Simulation summary

formula & space group & system & measured & functional & result \\
\hline
NiIn$_{2}$ & I4/mcm, #140 & Au dopant on a Ni site, 1 in 8 & - & TPSS & density of states within about 0.4 eV of the Fermi level 0.473 states/eV per atom \\
ZrOS & P2$_{1}$3, #198 & (001) surface plane, 5.6 Å film & - & HSE06@PBE & calculated smallest direct gap 3.713 eV \\
Cd$_{3}$F$_{2}$Br$_{4}$ & I4/mmm, #139 & - & - & PBEsol & mean electron mass 0.26 m_e \\
YbScSi2 & Amm2 & Ga substituting for Si (8-fold site), under +0.75% of biaxial strain in the (100) plane (on the ordered crystal's own axes), 25% Ga & - & PBE & lattice constant a 3.808 Å; lattice constant b 4.245 Å; lattice constant c 10.46 Å; mean distance from the doped site to its 2 nearest neighbours 2.497 Å; change in volume per atom 1.971 % \\
hcp Y & - & (10$\bar{1}$0) surface plane, 9.3 Å film & Y (hcp, P63/mmc): work function = 3.1 eV (polycrystal) & PBEsol & work function 3.37 eV \\
alpha-Ti & P63/mmc & - & - & RPBE & density of states within about 0.2 eV of the Fermi level 1.078 states/eV per atom; mean Fermi velocity 2.739 10⁵ m/s \\
In$_{3}$P$_{2}$Sb & I$\bar{4}$m2, #119 & (100) surface plane, 8.8 Å film & - & r2SCAN+D3(BJ) & electron affinity 4.03 eV \\
Nb$_{2}$CN & Imm2, #44 & (100) surface plane, 7.6 Å film & - & PBEsol & mean distance to the nearest neighbour 2.089 Å; distance between the film's outermost nuclei 5.988 Å; shortest distance between two atoms 1.965 Å \\